DFT results

PBE gives a 2D slab of HfZrS4 (constrained to the HfTiS4 lattice) an electron affinity χ of 5.39 eV. r²SCAN predicts that a sheet of SnGeS2Se2 (remark: doubtful) has an electron affinity χ of 5.84 eV. SCAN gives a 2D slab of Sn2SSe (constrained to the Ge2SSe lattice) an electron affinity χ of 3.12 eV. PBEsol gives a 2D slab of Mg2SnBr6 (biaxially strained in plane by +1.6%) an electron affinity χ of 3.51 eV.